{"compound": "Ga2Al2P3As", "space_group": "Pm", "method": "DFT (PBEsol)", "heat of formation [eV atom⁻¹]": -0.45}
{"compound": "gallium(II) telluride (GaTe)", "system": "freestanding sheet", "method": "TPSS", "remark": "doubtful: it includes the strain energy of another functional's geometry", "heat of formation [eV atom⁻¹]": -0.36}
{"compound": "Na2S", "space_group": "Fm-3m", "method": "DFT (PBE)", "remark": "doubtful: it includes the strain energy of another functional's geometry", "heat of formation [eV atom⁻¹]": -1.06, "measured": "formation enthalpy -89.8 kcal/mol (291 K)"}
{"compound": "In4AlGaN6", "space_group": "Cm", "method": "DFT (PBE)", "heat of formation [eV atom⁻¹]": -0.18}
{"compound": "marcasite-type nickel diantimonide", "method": "DFT-LDA", "heat of formation [eV atom⁻¹]": -0.15, "measured": "formation enthalpy -74.1 kJ/mol, or -0.256 eV/atom (ε)"}
{"compound": "PtNiSi", "space_group": "F-43m", "method": "DFT-LDA", "remark": "doubtful: it includes the strain energy of another functional's geometry", "heat of formation [eV atom⁻¹]": -0.57}
{"compound": "CsRbH4P2O8", "space_group": "Pm", "method": "DFT (PBE)", "heat of formation [eV atom⁻¹]": -1.82}
{"compound": "GeSiO4", "space_group": "Pmn21", "method": "DFT (PBE)", "remark": "doubtful: it includes the strain energy of another functional's geometry", "heat of formation [eV atom⁻¹]": -1.97}
{"compound": "Pt2GeSi", "space_group": "Pmma", "method": "DFT (PBE)", "heat of formation [eV atom⁻¹]": -0.47}
{"compound": "A15 Nb3Ga", "space_group": "Pm-3n", "method": "DFT (PBE)", "heat of formation [eV atom⁻¹]": -0.19}
{"compound": "TaNb2Ru9", "space_group": "P-3m1", "method": "MACE-MPA-0 (machine-learned potential)", "heat of formation [eV atom⁻¹]": -0.14}
{"compound": "stannic oxide (SnO2)", "space_group": "P6222", "method": "DFT (PBE)", "remark": "doubtful: it includes the strain energy of another functional's geometry", "heat of formation [eV atom⁻¹]": -1.26, "measured": "SnO2 (tetragonal, P42/mnm): formation enthalpy -577.63 kJ/mol, or -1.9956 eV/atom (298 K)"}
{"compound": "Hf3Zr2N5", "space_group": "R-3m", "method": "DFT (PBE)", "heat of formation [eV atom⁻¹]": -1.76}
{"compound": "ZrNbSn4S6Se6", "space_group": "P3m1", "method": "DFT (PBEsol)", "remark": "doubtful: it includes the strain energy of another functional's geometry", "heat of formation [eV atom⁻¹]": -0.59}
{"compound": "MgZn5O6", "space_group": "P31m", "method": "DFT (PBEsol)", "heat of formation [eV atom⁻¹]": -1.70}
{"compound": "TiSnS2Se2", "space_group": "C2/m", "method": "PET-OMat-S (machine-learned potential)", "remark": "doubtful: it includes the strain energy of another functional's geometry", "heat of formation [eV atom⁻¹]": -0.70}